Simulation summary

Cd2 Hg5 Te7 in R3m | Stillinger-Weber (force field) | cell volume per atom 34 Å^3/atom
Cu1 Si2 Ta1 in P4/nmm | r2SCAN meta-GGA | cell volume per atom 14 Å^3/atom
O4 Sn3 Zn1 in Pmm2 | DFT-LDA | cell volume per atom 17 Å^3/atom
β-NaFeO2-type zinc germanium dinitride, -2% strain applied along the [100] axis | PET-MAD-S 1.6 (machine-learned potential) | energy relative to the unstrained structure 3.913 meV/atom | uniaxial stress (+ tensile, − compressive) -5.474 GPa
ordered Ga0.5Al0.5As in P3m1, biaxially strained by +1.5% in the (0001) plane | CHGNet 0.3.0 (machine-learned potential) | cell volume per atom 24 Å^3/atom
Ag2 H6 Li1 Rh1 in Fm-3m | HSE06 hybrid DFT | computed energy gap 3.2 eV
As4 Cu2 Mg2 Sr3 in P-3m1 | LDA+SOC | enthalpy of formation -0.9 eV per atom
Cu1 Ni1 Pt2 Zr8 in I4/mmm | HSE06 hybrid DFT | enthalpy of formation -0.5 eV per atom
As1 La4 Te3 in Cmmm | PET-OMAD-S (machine-learned potential) | enthalpy of formation -1.4 eV per atom
Pb4SiGe3 in P3m1, -0.75% biaxial strain in the (10-10) plane | HSE06 hybrid DFT | electronic density of states near the Fermi level (within about 0.2 eV) 0.055 states/eV per atom | energy relative to the unstrained structure 1.029 meV/atom | direction-averaged in-plane stress σ_ip (positive for tension) -0.728 GPa
ordered In0.5Al0.5ScSb2 in R3m, constrained to the InGa2AlSb4 lattice | HISS | computed E_g^dir 1.880 eV
Sn2SSe2Te in P3m1 | rev-vdW-DF2 | cell volume per atom 27 Å^3/atom
ZrHfO4 in I41/a | DFT (PBEsol) | c44 32.85 GPa | maximum zone-centre phonon frequency ω_max of the modelled cell 695.2 cm^-1 | VRH Poisson's ratio 0.327
Al1 Fe1 Ru2 in R-3m | DFT-LDA | total magnetic moment per atom 0.0 μB per atom
Bi2 Se6 Sr3 in R-3m | MACE-MPA-0+D3(BJ) (machine-learned potential) | incompressibility 43 GPa
TiCuZn in P4mm, on the lattice of TiRhZn | SOGGA | total magnetic moment per atom 0.1 μB per atom